First-principles data

| crystal | symmetry | case | functional | result |
|---|---|---|---|---|
| Sn2Ge6Se6TeS | Imm2 | - | B3LYP | theoretical VBM–CBM gap 1.0 eV |
| Hf4IrAs | P4/mcc | (101) slab, 4.2 Å slab | r²SCAN+rVV10 | surface energy γ 2.0 J/m2 |
| Sr2CuZn7 | C222 | Li replacing Zn (site 4 of 5), on 1 of 21 sublattice sites | r2SCAN | energy of substitution 0.5 eV |
| In3GaAl2As5P | Cm | - | r2SCAN | average volume per atom 25 Å3/atom |